{"compound": "Cu7Zn2Ga2", "space_group": "Imm2", "system": "(010) surface, 10.8 Å film", "method": "MS-B86bl", "E_vac − EF [eV]": 4.24}
{"compound": "Ag3 Al3 Cu2 (11-20)", "space_group": "R3m", "system": "d_slab = 4.2 Å", "method": "LDA", "E_vac − EF [eV]": 4.61}
{"compound": "Cu1 Ga3 In1 (010)", "space_group": "P21/m", "system": "d_slab = 5.8 Å", "method": "HSE06", "E_vac − EF [eV]": 4.42}
{"compound": "Au1 Cu1 O2 (10-10)", "space_group": "P63/mmc", "system": "d_slab = 12.9 Å", "method": "PBEsol", "remark": "doubtful", "E_vac − EF [eV]": 5.85}